DFT results

r2SCAN meta-GGA run on KSrNb2O6F (No. 71) (remark: without LO-TO splitting) finished: highest-frequency Γ mode without LO–TO splitting = 948 1/cm
r²SCAN + SOC run on LaTa3O9 (Pnma), holes finished: Seebeck coefficient S at T = 900 K and doping concentration 1e+18 cm⁻³ = 768 μV K⁻¹, Seebeck coefficient S at T = 900 K and doping concentration 1e+19 cm⁻³ = 570 μV K⁻¹, Seebeck coefficient S at T = 900 K and doping concentration 1e+20 cm⁻³ = 372 μV K⁻¹, Seebeck coefficient S at T = 900 K and doping concentration 1e+21 cm⁻³ = 182 μV K⁻¹